First-principles data

Calculations on an H atom (of a hydroxyl; nearest O at 0.974 and 2.52 Å; its O has Ga at 1.93 Å (which has 4 O), Zn at 2.01 Å (5 O), In at 2.30 Å (6 O)) at interstitial H (charge -1; as a hydroxyl; nearest metals Ga at 2.3 Å, Zn at 2.5 Å, In at 2.7 Å, In at 2.8 Å and Zn at 2.8 Å) in amorphous indium gallium zinc oxide with an atomic ratio of In:Ga:Zn = 2:1:1 with HSE06 on r²SCAN geometries (remark: such values missed their lab check, which had only other elements; a learned potential made the glass; it may ionize in a larger cell; metals trap two of the electrons, and in HSE06 such forms are almost never as stable as charge +1; includes a lasting rearrangement of the glass) yield a NQCC C_Q for ²H of 0.278 MHz and a ηQ of 0.04.
With LAK + Boltzmann transport with a constant relaxation time, we obtain for D023 Al3Zr (space group I4/mmm) (r2SCAN structure) (remark: the same calculation in r2SCAN missed its lab check on Hall coefficients for a constant mean free path; a component's sign depends on the scattering that is assumed) an ordinary low-field Hall coefficient RH for B ∥ a at 295 K (negative for electrons) of -5.11 ×10⁻¹⁰ m³/C, a 295 K low-field ordinary Hall coefficient (B along c, electrons negative, holes positive) of -0.965 ×10⁻¹⁰ m³/C and a directional mean of the ordinary Hall coefficient for ωcτ ≪ 1 at 295 K (RH < 0 for electrons) of -3.73 ×10⁻¹⁰ m³/C.
With r2SCAN meta-GGA, we obtain for an H atom (of a hydroxyl; nearest O at 0.991 and 1.68 Å; its O has Ga at 1.92 Å (which has 5 O), Ga at 2.04 Å (5 O), In at 2.55 Å (6 O)) at interstitial H (charge -1; as a hydroxyl; nearest metals Ga at 2.4 Å, Ga at 2.5 Å, In at 2.6 Å, Ga at 2.7 Å and In at 2.9 Å) in amorphous In-Ga-Zn oxide (In:Ga:Zn = 1:4:1) (remark: such values missed their lab check, which had only other elements; a learned potential made the glass; metals trap two of the electrons, and in HSE06 such forms are almost never as stable as charge +1; includes a lasting rearrangement of the glass) a NQCC C_Q for ²H of 0.207 MHz and a ηQ of 0.06.
With HSE06-D3(BJ)//r²SCAN+rVV10, we obtain for the reaction OH* + MeSH → SMe* + H2O (MeSH = methanethiol) on amorphous SiO₂ with 4.1 OH/nm² (supercell area of 1.45 nm²) (remark: not checked against measurements; one patch of a glass that a learned potential made; the reference surface relaxed to a lower form; the slab has a lower form) a reaction energy before product desorption, relative to the separated reactants of 0.27 eV, a reaction energy including product desorption, relative to the separated reactants of 0.65 eV and a gaseous product desorption energy of 0.38 eV.
Calculations on CH₃CH(CH₃)NCHCNC(CH₂)CH₂ adsorbed on the Ni(111) surface with rev-vdW-DF2 yield a net Bader charge of the adsorbate of -0.94 e, a work function change upon adsorption at one adsorbate per 1.32 nm² of -0.89 eV and a highest harmonic vibrational frequency of the adsorbate of 3081 1/cm.
Calculations on a bilayer of WSSe (S-W-Se from the bottom) on WSe2 sliding from AbA BaB to AbA CbC stacking (stacking order: bottom → top, anions: uppercase, in-plane lattices: strained to match) with DFT-LDA (remark: not checked against measurements) yield a lattice parameter of 3.220 Å, an electrostatic potential step change (top − bottom, in vacuum) of -14.0 mV, a switchable 2D polarization (half the absolute change in out-of-plane dipole moment per unit area) of 0.062 pC/m, an energy barrier for sliding out of AbA BaB stacking of 32.97 meV per unit cell, an activation energy per unit area for sliding away from the AbA BaB registry of 3.672 meV/Å^2 and a sliding barrier ΔE from the AbA CbC state of 3.41 meV per unit cell.
With ωB97X-D3(BJ), we obtain for gaseous GeBrI3⁻ (doublet, anion of: bromotriiodogermane) a charge on the Ge atom from Hirshfeld population analysis (HPA) of 0.13 e, a charge on the Br atom from Hirshfeld population analysis (HPA) of -0.26 e, a least positive Hirshfeld partial charge among the iodine atoms of -0.30 e, a most positive stockholder (Hirshfeld) charge of any I atom of -0.29 e, a Ge Hirshfeld spin population of 0.19 and a Br Hirshfeld spin population of 0.08.
Calculations on an O atom (bonded to 1 In and 3 Zn; 3.79 Å from the defect) at an O vacancy holding one H (charge +1; as H on metal; the missing O was bonded to 1 In, 1 Ga and 2 Zn; nearest metals Zn at 1.9 Å, Ga at 1.9 Å, In at 2.2 Å, Zn at 2.4 Å and In at 3.4 Å) in amorphous indium gallium zinc oxide with an atomic ratio of In:Ga:Zn = 1:1:2 with r2SCAN meta-GGA (remark: not checked against measurements; a learned potential made the glass; without the cell's charged background, about 0.2 eV higher per unit of positive charge; with the core hole its sign may differ) yield an O 1s BE shift (initial state only) vs. mean O BE of the defect-free film of -0.41 eV and an initial-state ΔBE(O 1s) vs. the same atom without the defect of -0.12 eV.
Calculations on the reaction of adsorbed Al(CH₃)₃Cl with adsorbed Rh(CO)₂ to form adsorbed Al(CH₃)₂Cl and Rh(CH₃)(CO)₂ on Rh(111) with harmonic transition-state theory on optB88-vdW//rev-vdW-DF2 (remark: the same calculation in rev-vdW-DF2 missed its lab check on barriers; the barrier may be too low, as DFT didn't follow the whole path; only an estimate, as no saddle converged) yield a log10 of the site-normalized backward rate constant in s⁻¹ at unit coverages, 300 °C of 2.4.
With HSE06 hybrid DFT, we obtain for an O vacancy near the interface of Al2O3 on cation-terminated In0.5Ga0.5As(001) (0.1 Å into the In0.5Ga0.5As from interface 1, the upper cation-terminated (001) face of In0.5Ga0.5As against Al2O3, total charge +1, reaction: H in the O vacancy → the vacancy + H on a nearby anion) (remark: one path at one site in one model; not checked against measurements) a ΔE‡ (forward) of 1.49 eV, a reverse reaction barrier of 1.69 eV and a reaction energy of -0.20 eV.
Calculations on the Ge + Bi system (two neutral atoms in free space) (pair energy minus the sum of the isolated-atom energies, lowest state found) with scalar-relativistic r²SCAN (remark: not checked against measurements) yield an interaction energy at a separation of 0.35 Å of 9171.3 eV, an interaction energy at a separation of 0.4 Å of 6339.2 eV, an interaction energy at a separation of 0.45 Å of 4485.0 eV, an interaction energy at a separation of 0.5 Å of 3201.9 eV, an interaction energy at a separation of 0.6 Å of 1707.8 eV and an interaction energy at a separation of 0.7 Å of 984.2 eV.
With r²SCAN+rVV10, we obtain for wurtzite-structure GaN with 8.33% of its cation sites occupied by Gd ((0001) layer, 0% biaxial strain, one quasi-random Ga₄₄Gd₄N₄₈ structure, lowest polarization-inversion path found with no constraint on the path, 48 formula units) (remark: 4f levels left out) a volume per cation at the transition state of 24.10 Å^3, a lattice parameter ratio c/a of the transition-state structure of 1.644 and a calculated band gap Eg (at the transition state) of 2.1 eV.
With r²SCAN+rVV10, we obtain for pseudomorphic Co on Ta(110) (remark: this method missed its lab check on wetting) an adsorption energy per atom of the first monolayer, free-atom reference (positive = exothermic) of 4.86 eV and a first-monolayer subsurface energy relative to the surface overlayer, per atom (negative if burial is favoured) of 0.37 eV.
Calculations on Ia-3 In₂O₃ containing 1.9×10²¹ Sn atoms/cm³ in place of 6.25% of the In atoms (periodic array of neutral dopants, site beside 6 O, at the undoped r2SCAN lattice, site symmetry -3) with r2SCAN meta-GGA (remark: not checked against measurements; another form is close in energy, and other methods may prefer it) yield a mean Sn nearest-neighbour bond length of 2.097 Å, a distance of Sn from the ideal lattice position of 0.00 Å, an average bond length of the replaced host atom before doping of 2.183 Å, an average relative change in lattice parameter for an unconstrained cell of 0.200 %, a fractional lattice constant change divided by dopant number density of 1.05 Å^3 and a calculated strain-induced band-gap shift (dopant lattice strain only) of -0.034 eV.
Calculations on perovskite BaTiO3 with 1 Y for Ti and 1 F for O in 8 formula units (lowest arrangement found, stress-free, space group P1, pseudocubic axes a ≤ b ≤ c) with r²SCAN+rVV10 (remark: not checked against measurements; includes local shifts around the defects) yield a polar displacement parallel to a averaged over titanium sites of 0.120 Å, an average polar displacement of Ti along b of 0.048 Å and a mean Ti polar displacement along the c axis of 0.070 Å.
Calculations on BCl3 adsorbed on Si0.5Ge0.5(100)-(2×1), with one Cl on each dimer atom (coverage 0.82 per nm², intact) with r²SCAN+rVV10 (remark: one random arrangement of the alloy) yield a net Bader charge of the adsorbate of 0.00 e and a change in vacuum level on adsorption of 0.04 eV.
With r2SCAN meta-GGA, we obtain for interstitial Rh in wurtzite GaN (space group P63mc) (net spin 1 μB at charge 0 and 0 μB at charge -1, in a metastable form at charge 0) (remark: this method missed its lab check) an acceptor ionization energy (-1/0) of 1.96 eV and a (-1/0) defect level below the bottom of the conduction band of 0.40 eV.
Calculations on the reaction N-H* + HfCl4 → N-HfCl3* + HCl at a full inhibitor layer of butanoic acid (bound by nPrCOOH + NH2* → C4H7O2* + NH3; 4.3 per nm²), less one molecule per cell, on amorphous Si₃N₄ with 4.3×10¹⁴ cm⁻² NH₂ and 4.3×10¹⁴ cm⁻² NH (supercell area of 1.16 nm²) with r²SCAN+rVV10 (remark: one patch of a glass that a learned potential made; the slab has a lower form) yield an atoms-in-molecules (AIM) charge of the reacting H atom at the transition state of 0.42 e, an atoms-in-molecules (AIM) charge of the reacting Hf atom at the transition state of 2.51 e and an atoms-in-molecules (AIM) charge of the reacting Cl atom at the transition state of -0.59 e.
Calculations on a Co-for-In substitution (CoIn) in bixbyite indium oxide (charge 0, spin 2, on the In site with 6 O at a mean 2.18 Å, about S6 symmetry, nucleus: In with 6 O at 2.13 to 2.23 Å, 3.31 Å from the atom with the most spin, mean of 6 alike) with r²SCAN on HSE06 geometries yield an indium-115 quadrupole coupling constant eQV_zz/h of 109 MHz and an atomic spin population (Voronoi partitioning) of 0.002 electrons.
With B2GP-PLYP-D3(BJ)//ωB97X-D3(BJ), we obtain for the gas-phase dissociative ionization e⁻ + BCl2I → BCl2 + I⁺ + 2 e⁻ (remark: not checked against measurements) a thermochemical onset at 0 K of 13.65 eV.
With PBEsol on rescaled r²SCAN geometries, we obtain for an unsupported 0.41-nm-thick nanosheet with (11-20) faces, made of ruthenium (space group P6₃/mmc, #194) (3-layer slab at 300 K, current in the [1-100] direction) (remark: not checked against measurements; functionals differ widely on its moments) a conductance per unit width in the ballistic limit (Fermi energy shifted by -0.2 eV) of 3.17 G₀/nm, a conductance per unit width in the ballistic limit (Fermi energy shifted by -0.1 eV) of 4.45 G₀/nm, a conductance per unit width in the ballistic limit (Fermi energy shifted by +0.1 eV) of 6.83 G₀/nm and a conductance per unit width in the ballistic limit (Fermi energy shifted by +0.2 eV) of 7.92 G₀/nm.
Calculations on an isolated slab with 2 metal-atom layers built from bulk P42/nmc ZrO₂ in the (110) orientation ((a, b, c) = (3.6, 3.6, 5.2) Å for indexing, 2:1 F-for-O exchange on both faces, 2 O replaced per face per 26 Å² cell) with PBEsol on r²SCAN+rVV10 geometries (remark: not checked against measurements) yield a parent-crystal ΔE vs. bulk monoclinic (P21/c) of 78.7 meV per cation.
With r²SCAN+rVV10 with HSE06 band edges, we obtain for an Au-for-Mo substitution (AuMo) in 2H-molybdenum disulfide (space group P6₃/mmc, #194) a maximum stable charge state of 1 e.
With r2SCAN meta-GGA, we obtain for an In atom (bonded to 5 O; 3.51 Å from the defect) at interstitial H (charge -1; as a hydroxyl; nearest metals Zn at 2.2 Å, Zn at 2.4 Å, In at 2.6 Å, In at 2.6 Å and In at 2.7 Å) in amorphous In-Zn oxide (In:Zn = 1:1) (remark: not checked against measurements; a learned potential made the glass; metals trap two of the electrons, and in HSE06 such forms are almost never as stable as charge +1; includes a lasting rearrangement of the glass; without the cell's charged background, about 0.2 eV higher per unit of positive charge; with the core hole its sign may differ) an In 1s BE shift (initial state only) vs. mean In BE of the defect-free film of -0.35 eV and an initial-state ΔBE(In 1s) vs. the same atom without the defect of -0.15 eV.
Calculations on an As-for-Zn substitution (AsZn) in indium gallium zinc oxide (space group R3m, #160) with DD-RSH-CAM (remark: this charge state isn't settled) yield a nearest-neighbour As–O distance, charge state +3 of 1.69 Å, a displacement of As from the lattice site in charge state +3 of 0.11 Å, a nearest-neighbour As–O distance, charge state +1 of 1.80 Å and a displacement of As from the lattice site in charge state +1 of 0.10 Å.
With r2SCAN meta-GGA, we obtain for missing O atom near the interface of amorphous Al₂O₃ with amorphous InGa₃Zn₂O₈ (1.3 Å into the amorphous Al2O3 from interface 2, total charge +1, reaction: H in the O vacancy → the vacancy + H on a nearby anion) (remark: one path at one site in one model; not checked against measurements) a ΔE‡ (forward) of 1.92 eV, a reverse reaction barrier of 0.77 eV and a reaction energy of 1.15 eV.
With HSE06 on r²SCAN geometries, we obtain for an O atom (bonded to 1 In, 1 Ga and 1 Zn; 2.74 Å from the defect) at interstitial H (charge -1; as a hydroxyl; nearest metals Zn at 2.6 Å, In at 2.6 Å, In at 2.7 Å, Ga at 2.8 Å and Ga at 3.1 Å) in amorphous indium gallium zinc oxide with an atomic ratio of In:Ga:Zn = 4:2:3 (remark: such values missed their lab check; a learned potential made the glass; it may ionize in a larger cell; metals trap two of the electrons, and in HSE06 such forms are almost never as stable as charge +1) a ¹⁷O C_Q of 3.31 MHz.
Calculations on grain-boundary Ti in bcc Mo, S3 (112)[1-10] symmetric tilt boundary (0.73 nm² per solute atom) with RPBE (remark: the same calculation in r2SCAN missed its lab check) yield an impurity segregation energy from substitutional solution in bulk molybdenum, energetically most favourable site (negative if bound) of 0.13 eV.
Calculations on the aqueous equilibrium [Zn(H2O)6]²⁺ + C2H3N4⁻ ⇌ [Zn(C2H3N4)(H2O)5]⁺ + H2O (ligand, in any protonation state: 3-amino-1,2,4-triazole) with DLPNO-CCSD(T)/CBS//B3LYP-D4 plus ωB97M-V/SMD solvation with no outer waters (remark: the same calculation in ωB97M-V/SMD missed its lab check; the method's mean absolute error on like measurements is 9.5 log units) yield a binding constant expressed as log10 K at 25 °C of 8.3.
Calculations on a Mg interstitial (Mgᵢ) in β-gallium oxide (space group C2/m, #12) with r2SCAN meta-GGA yield a nearest-neighbour Mg–O distance, charge state +2 of 1.90 Å.
With rev-vdW-DF2, we obtain for an adlayer of atomic N on N-terminated ε-TaN(10-11) (A = 1.12 nm²) (remark: the surface itself rearranges; at best metastable in rev-vdW-DF2; a forced packing, past saturation; may be far too high, as forms that rebuild the surface were set aside) a work function at a coverage of 12.5 per nm² of 5.99 eV and an average net Bader charge on each adsorbate at 12.5 nm^-2 of -0.75 e.
Calculations on Si on Hf's site next to interstitial N in monoclinic HfO2 (space group P21/c) (in its lowest form at each charge) with HSE06 hybrid DFT (remark: not checked against measurements) yield a change in defect formation energy at -1.5% volumetric strain under hydrostatic deformation, charge state +1, Fermi level at the VBM of 102 meV, a change in defect formation energy at +1.5% volumetric strain under hydrostatic deformation, charge state +1, Fermi level at the VBM of -100 meV, a strain-induced shift in formation energy under -2% in-plane biaxial strain on (001), q = +1, EF = E_VBM of -166 meV, a change in defect formation energy at -1% strain under uniaxial stress along [100], charge state +1, Fermi level at the VBM of 58 meV and a change in defect formation energy at +1% strain under uniaxial stress along [100], charge state +1, Fermi level at the VBM of -56 meV.